- Ni6RuCu (space group P4/mmm): r2SCAN meta-GGA formation energy 0.1 eV per atom